Calculated properties

Calculations on ScCu3Si2 in Immm with r2SCAN yield an absorption of a small sphere in water (400 to 700 nm) of 12 μm²/μm³ and an absorption of a small sphere in water (700 to 1350 nm) of 5.5 μm²/μm³.
With r2SCAN, we obtain for Hf4RhIr3 in I4/mmm an absorption of a small sphere in water (400 to 700 nm) of 19 μm²/μm³ and an absorption of a small sphere in water (700 to 1350 nm) of 6.0 μm²/μm³.